optB88-vdW//r2SCAN+rVV10 run on clean W(110), reaction [C2H3O2]* + MoCl5 → Cl* + [C2H3O2]MoCl4* at a full inhibitor layer of acetic acid (bound by AcOH → C2H3O2* + ½ H2; 7.4 per nm²), less one molecule per cell,, 1.48 nm² cell (remark: not checked against measurements; from a constrained structure, not a true saddle; the true top may be higher) finished: transition-state energy relative to the separated reactants = 1.26 eV
PBE0-D3(BJ) run on gaseous Ba(NMe2)2 finished: Ba-N bond length (central atom to ligand) = 2.384 Å, central Ba atomic charge from intrinsic atomic orbitals = 1.93 e, atoms-in-molecules (AIM) charge of the central Ba atom = 1.49 e